| Crystal | Symmetry | System | Functional | Remark | Result |
|---|---|---|---|---|---|
| Ca$_{2}$MnIr$_{4}$P$_{3}$ | P$\bar{4}$m2 | $\mathrm{Cu_{Ir}}$ (site 2 of 3), 25% Cu-doped | MS1 | not the ground state | density of states within about 0.4 eV of the Fermi energy 0.573 states/eV per atom; near-E$_{F}$ spin polarization 5.93 %; net magnetic moment of the simulation cell (spin only) 3.123 μB; largest on-site spin moment 3.214 μB |
| SrAgAl$_{3}$Ga$_{3}$ | P4mm | - | LDA | - | density of states within about 0.4 eV of the Fermi energy 0.273 states/eV per atom |
| Ta4AlC3 | P63/mmc | O substituting for C (site 2 of 2), 16.7% O | PBEsol+SOC | doubtful: the cells may differ in a second way, such as a distortion that only some of them made, so their differences needn't come from the stated change | density of states within about 0.4 eV of the Fermi energy 0.350 states/eV per atom |
| HfFeCo$_{4}$ | F$\bar{4}$3m | $\mathrm{Ni_{Co}}$, 1 out of 16 | HSE06 | doubtful: the cells may be in different spin or electronic states, so their differences needn't come from the stated change | density of states within about 0.4 eV of the Fermi energy 0.386 states/eV per atom; near-E$_{F}$ spin polarization -11.10 %; net magnetic moment of the simulation cell (spin only) 36.81 μB |
| Mo$_{2}$Co$_{2}$Ni$_{3}$Si$_{8}$ | R3m | $\mathrm{Ge_{Si}}$ (site 6 of 8), 1 out of 24 | HISS | - | density of states within about 0.4 eV of the Fermi energy 0.273 states/eV per atom |
| TaIr4Al5 | P4/mmm | - | r²SCAN | - | density of states within about 0.4 eV of the Fermi energy 0.243 states/eV per atom |
| Pd$_{9}$AgBi$_{2}$ | P4/mmm | - | BLYP | - | density of states within about 0.4 eV of the Fermi energy 0.642 states/eV per atom |
| FeBiO4 | Cmmm | - | PBEsol+U | - | density of states within about 0.4 eV of the Fermi energy 0.107 states/eV per atom; near-E$_{F}$ spin polarization 18.36 %; largest on-site spin moment 4.389 μB |
| Hf$_{5}$TiC$_{2}$N$_{4}$ | C2/m | - | LDA | - | density of states within about 0.4 eV of the Fermi energy 0.285 states/eV per atom |
| TaSi$_{2}$ | P3$_{1}$12 | $\mathrm{Mn_{Ta}}$, 1 out of 9 | r2SCAN+rVV10 | - | density of states within about 0.4 eV of the Fermi energy 0.286 states/eV per atom |
| PtNi$_{3}$CuAl$_{3}$ | P4mm | $\mathrm{Pd_{Pt}}$, 1 out of 4 | HSE06 | - | density of states within about 0.4 eV of the Fermi energy 0.280 states/eV per atom |
| Sc$_{5}$Ge$_{2}$Te$_{2}$ | Cmce | $\mathrm{V_{Te}}$ (q = 0), 36-site supercell | HSE06 | - | density of states within about 0.4 eV of the Fermi energy 0.690 states/eV per atom |
| rock salt GaTe | - | $\mathrm{Zn_{Ga}}$, 1 out of 27 | LDA | doubtful | density of states within about 0.4 eV of the Fermi energy 0.441 states/eV per atom |
| Au$_{5}$In | R32 | $\mathrm{Pb_{In}}$, 1 out of 4 | HSE06 | doubtful | density of states within about 0.4 eV of the Fermi energy 0.263 states/eV per atom |
| TaV2Mn3 | P4/mmm | neutral Ta-on-V antisite, 24-atom cell | r²SCAN | - | density of states within about 0.4 eV of the Fermi energy 0.362 states/eV per atom |
| RhHg2 | P4/mmm | Zn substituting for Hg, 1 in 16 | HSE06 | - | density of states within about 0.4 eV of the Fermi energy 0.282 states/eV per atom |